compound & space group & case & method & surface energy γ [J/m^2] \\
\hline
Sc₂NbNi₉ & P6₃/mmc & (101̄1) slab, non-spin-polarized & r²SCAN & 2.38 \\
SrNi₂GeAs & I4mm & (105) slab, non-spin-polarized & GGA-PBEsol & 0.98 \\
Ir₃Si₂ & P3̄m1 & (011̄1) slab & r²SCAN & 2.15 \\
Mn₃Sn & Fm3̄m & (311) slab & r²SCAN & 1.19 \\
Ti₆PtGa & Pm3̄ & (312) slab & r²SCAN & 2.10 \\
Ir₄CuGa₃ & I4/mmm & (001) slab & r²SCAN & 1.95 \\
AgHg2InSe4 & I-42m & (001) surface & r2SCAN+rVV10 & 0.24 \\
Sc₂Sb & P4/nmm & (001) slab & r²SCAN & 0.84 \\